Computed values

## α-cristobalite SiO2(101) with 4.9 single silanols per nm², etch step (*O)3SiF + CH2F2(g) → (*O)2SiF2 + *OCH2F (CH2F2 breaking the Si-O back bond), 1.63 nm² cell
r2SCAN+rVV10 results
length of the newly formed Si-F bond in the product: 1.57 Å
length of the newly formed O-C bond in the product: 1.40 Å

## Si(100)-(2×1):H with one H per dimer atom, etch step (*Si)2(*SiH)Si(OCH3) + HF(g) → (*Si)2SiF(OCH3) + *SiH2 (HF breaking the Si-Si dimer bond), periodic slab with a lateral area of 1.18 nm²
r2SCAN+rVV10 results
length of the newly formed Si–F bond in the product: 1.61 Å
length of the newly formed Si–H bond in the product: 1.48 Å

## (2×1)-reconstructed Si0.5Ge0.5(100) surface with each dimer atom terminated by one hydrogen atom, etch step (*GeH)(*Si)2SiH + HF(g) → (*Si)2SiHF + *GeH2 (HF breaking the Si-Ge dimer bond), central Si, starting bonds to H/Si/Si/Ge = 1.49/2.35/2.36/2.46 Å, dissociation of the 2.46 Å bond, 1.22 nm² per cell
r2SCAN+rVV10 results
remark: one random arrangement of the alloy
length of the newly formed Si–F bond in the product: 1.61 Å
length of the newly formed Ge–H bond in the product: 1.53 Å

## β-Si3N4(0001) with 6.0 NH2 and 6.0 NH per nm², etch step (*N)2(*NH)Si(CF3) + HF(g) → (*N)2SiF(CF3) + *NH2 (HF breaking the Si-N back bond (to *NH)), 1.50 nm² cell
r2SCAN+rVV10 results
length of the newly formed Si–F bond in the product: 1.67 Å
length of the newly formed N–H bond in the product: 1.00 Å